{"compound": "amorphous InGaZnO₄ quenched at 3 K/ps", "system": "O atom (bonded to 1 In, 1 Ga and 2 Zn; 3.55 Å from the defect) at interstitial H (charge +1; as a hydroxyl; nearest metals Zn at 2.6 Å, Ga at 2.6 Å, Zn at 2.7 Å, In at 2.8 Å and In at 3.2 Å)", "method": "r2SCAN meta-GGA", "remark": "such values missed their lab check; a learned potential made the glass; includes a lasting rearrangement of the glass", "quadrupole coupling C_Q of ¹⁷O [MHz]": 3.42, "field-gradient asymmetry η": 0.71}